1. scission of surface-bound CH₃NCH into surface-bound CH₃N and CH on the Al/Co termination of CoAl(110): RPBE//rev-vdW-DF2 (remark: not checked against measurements) reaction energy E_rxn, non-interacting separate adsorbates -0.12 eV
2. O at an interstitial site in amorphous In-Zn oxide (In:Zn = 1:3 at. ratio), at a site where it rests at charge 0 as a peroxide ion, with O bonded to Zn at 1.95 Å, In at 2.21 Å, and O bonded to Zn at 1.95 Å, Zn at 2.06 Å, Fermi level at the conduction band minimum, against ½O2: HSE06 (remark: a learned potential made the glass; not checked against measurements, and a related check on crystals missed; one site in one model; includes a lasting rearrangement of the glass) energy required to form the defect in charge state -2 -0.08 eV